Calculated properties

Co2Ni3Cu3 (P4mm) | PBEsol (remark: doubtful) | energy of formation 0.03 eV/atom
Cd3MgS3Se (P3m1) | PBEsol | energy of formation -0.80 eV/atom
NbW2MoSi8 (Cmmm), +3% biaxial strain in the (100) plane | SCAN | calculated band gap 0.00 eV
Ga5PAs4 (I-4), +1.5% biaxial strain in the (001) plane | WC | energy relative to the unstrained cell 3.531 meV/atom | mean in-plane stress, positive in tension 1.666 GPa
GaSe, sheet, +1.5% biaxial strain in its plane | r2SCAN | energy relative to the unstrained cell 3.897 meV/atom | mean in-plane stress, positive in tension 1.422 N/m
PbZn2PSb (P4mm), at 2 GPa | r2SCAN | density of states within about 0.2 eV of the Fermi level 0.368 states/eV per atom
VWCP (R3m) | PW91 | density of states within about 0.2 eV of the Fermi level 0.523 states/eV per atom | mean Fermi velocity 3.438 10⁵ m/s
CsBiO2 (P4mm) | MACE-MPA-0 (machine-learned potential) (remark: without LO-TO splitting) | top optical phonon 299 cm-1
Cd3SSeTe (Imm2), on the lattice of Hg3SSeTe | r2SCAN | mean distance to the nearest neighbour 2.667 Å | mean distance from the Cd site to its 4 nearest neighbours 2.704 Å
Sr2CaTi2O7 (I4mm) | SevenNet-0 (machine-learned potential) | energy of formation -3.13 eV/atom
GeSb2Se4, sheet, -1% uniaxial strain in its plane, at right angles to a shortest lattice vector | HSEsol (remark: doubtful: the step to a band edge, which was taken from another method's bands, may not hold here) | ionization energy 5.04 eV
CuFeP (P-62m), at 2 GPa | PBE | change in volume -1.307 %